Calculated properties

Formula & Space group & System & Method & Remark & Result \\
\hline
VTaGe & Imma, no. 74 & - & BEEF-vdW & - & DOS within ~0.4 eV of EF 0.759 states/eV per atom \\
AlPSe3 & R3, no. 146 & - & PET-OMAD-S+D3(BJ) (machine-learned potential) & - & formation energy from the elements -0.37 eV atom⁻¹ \\
VNbTa3 & C2/m, no. 12 & W atom occupying a Ta lattice site (W_{Ta}) (next to 2 Nb, 8 Ta and 4 V), x_W = 16.7% & r²SCAN & - & a 13.32 Å; unit-cell parameter b 4.561 Å; c 5.606 Å; mean dopant-site bond length (CN = 14) 2.966 Å; change in cell volume per atom -1.526 % \\
La5In2As & I4/mcm & Sn substituting for As, 1 in 4 & r²SCAN & - & DOS within ~0.4 eV of EF 0.898 states/eV per atom \\
MgSr2Sb2 & Cmc2_1, no. 36 & - & SOGGA & - & effective mass of electrons 0.26 mₑ \\
In5P2AsSb2 & I-4m2, no. 119 & - & HSE06 & - & computed largest gap near EF 0.363 eV; computed E_gap (HOMO-LUMO) 0.363 eV \\
Pd2Ni2Zn3 & R-3m & (110) surface, 10.5 Å film & mBEEF & doubtful: it includes the strain energy of another functional's geometry & γ_surf 1.40 J m-2 \\
PtTiS4 & P-3m1, no. 164 & Fe atom occupying a Ti lattice site (Fe_{Ti}), 1 out of 4 & LDA & - & DOS within ~0.4 eV of EF 0.314 states/eV per atom; near-EF spin polarization -37.38 %; total magnetization of the cell 1.586 μB; maximum site-projected spin moment 1.495 μB \\